crystal	space group	functional	mean distance from the As site to its 6 nearest neighbours [Å]
Sr₂LuAsO₆	C2/m, no. 12	DFT (r2SCAN)	1.842
Sr₄SbAsBr₂	P2₁/m, no. 11	hybrid DFT (HSE06)	3.084
Ca₂LaAsO₆	P2₁/c, no. 14	DFT (r2SCAN)	1.859
TaNbAs2	Pc	DFT (r2SCAN)	2.623
ScAsRu2O6	C2/m	DFT (r2SCAN)	2.543
BiAsSb₂S₃Te₃	Pm, no. 6	r2SCAN+D3(BJ)	2.790